First-principles data

* triclinic Sc2AsPS8 (P1): HSE06+D3(BJ) highest zone-center phonon frequency of the computed cell 620.0 cm^-1, ΔE_mix vs. P-1 ScPS4 and P-1 ScAsS4 2.614 meV atom⁻¹
* orthorhombic InGaTe3 (Cmc21): MACE-MPA-0+D3(BJ) (machine-learned potential) highest zone-center phonon frequency of the computed cell 208.9 cm^-1
* Cd2ZnSeSTe (Imm2): HSE highest zone-center phonon frequency of the computed cell 274.4 cm^-1, ΔE_mix vs. I-4m2 Cd2ZnS2Te and I-4m2 Cd2ZnSe2Te 3.288 meV atom⁻¹
* La2NiO2 (I4/mmm): r²SCAN highest zone-center phonon frequency of the computed cell 534.0 cm^-1
* tetragonal WO3 (P4/ncc), +1% biaxial strain in the (001) plane: r²SCAN highest zone-center phonon frequency of the computed cell 1076 cm^-1, elastic strain energy 1.416 meV atom⁻¹, direction-averaged in-plane stress σip (positive for tension) 1.610 GPa
* monoclinic InAlGa2P3As (Pm): HSE highest zone-center phonon frequency of the computed cell 432.4 cm^-1, ΔE_mix vs. Amm2 InGa3P3As and Amm2 InAl3P3As -0.603 meV atom⁻¹
* monoclinic Cs4Cu4TeSe3 (Cm): HSE highest zone-center phonon frequency of the computed cell 316.4 cm^-1, ΔE_mix vs. Cmcm CsCuSe and Cmcm CsCuTe 4.071 meV atom⁻¹
* orthorhombic PbCdSn2Te2Se2 (Pmmm): PET-MAD-S 1.6 (machine-learned potential) highest zone-center phonon frequency of the computed cell 136.1 cm^-1
* orthorhombic Sr2CuPdCl8 (Fmmm): r²SCAN (remark: not the ground state) highest zone-center phonon frequency of the computed cell 314.5 cm^-1, ΔE_mix vs. I4/mcm SrCuCl4 and I4/mcm SrPdCl4 0.102 meV atom⁻¹
* orthorhombic RbCuO (Cmcm): HSE highest zone-center phonon frequency of the computed cell 618.6 cm^-1
* cubic BaCaTiSnO6 (F-43m): vdW-DF2 highest zone-center phonon frequency of the computed cell 732.7 cm^-1
* stannite Cu2ZnGeS4: SevenNet-l3i5 (machine-learned potential) highest zone-center phonon frequency of the computed cell 332.9 cm^-1
* In5Ga3Sb8 (I-4m2): r²SCAN highest zone-center phonon frequency of the computed cell 199.0 cm^-1, ΔE_mix vs. F-43m InSb and F-43m GaSb 18.28 meV atom⁻¹
* rhombohedral RbCd2BO3Cl2 (R32): HSE highest zone-center phonon frequency of the computed cell 1261 cm^-1
* hexagonal Na3Ca3AsSb2 (P-62m): PET-OMat-S (machine-learned potential) highest zone-center phonon frequency of the computed cell 222.5 cm^-1
* monoclinic B4As3P (Cm): GGA-PBEsol highest zone-center phonon frequency of the computed cell 737.5 cm^-1, ΔE_mix vs. P63mc BP and P63mc BAs 11.90 meV atom⁻¹
* tetragonal CsRbZnTe (I-4m2): r²SCAN highest zone-center phonon frequency of the computed cell 79.41 cm^-1
* monoclinic PbZn3TeS3 (Pm): BEEF-vdW highest zone-center phonon frequency of the computed cell 287.4 cm^-1
* cubic perovskite SrWO3: PET-MAD-S 1.6 (machine-learned potential) highest zone-center phonon frequency of the computed cell 678.4 cm^-1
* monoclinic GaAlIn2As2PSb (Pm): r²SCAN highest zone-center phonon frequency of the computed cell 387.0 cm^-1, ΔE_mix vs. Pm GaAl3As2PSb and Pm GaIn3As2PSb -5.36 meV atom⁻¹
* triclinic GaTeH (P1): rVV10 highest zone-center phonon frequency of the computed cell 4260 cm^-1
* monoclinic CaSiGeO5 (C2/c): r²SCAN highest zone-center phonon frequency of the computed cell 987.9 cm^-1, ΔE_mix vs. C2/c CaGe2O5 and C2/c CaSi2O5 -40.61 meV atom⁻¹
* rhombohedral Ba3Ca3BiSb2H3 (R32): HSE highest zone-center phonon frequency of the computed cell 782.3 cm^-1, ΔE_mix vs. P-6m2 BaCaBiH and P-6m2 BaCaSbH 0.497 meV atom⁻¹
* CsRbSnBrCl3I2 (C2): SevenNet-0 (machine-learned potential) highest zone-center phonon frequency of the computed cell 256.1 cm^-1